First-principles data

1. tetragonal GdMg4Tl3 (P4/mmm, #123): r2SCAN V/N 24.7 Å3/atom